DFT results

We ran PBE0-D3(BJ) on gaseous InCl2(acac) (acac: acetylacetonato) and found that its r(In-Cl) between the central atom and the ligand is 2.311 Å, its r(In-O) between the central atom and the ligand is 2.092 Å, its intrinsic atomic orbital partial charge on the central indium is 1.16 e and its net Bader charge on the In center is 1.81 e.

We ran rev-vdW-DF2 on Ta(CH3O)5 adsorbed on Si-terminated TaSi2(10-12) (remark: this method missed its lab check) and found that its surface binding energy of the adsorbate, Eb (negative if bound) is -1.74 eV and its formation energy relative to Ta(s), CH₄(g), H₂O(g) and H₂(g) is 0.27 eV.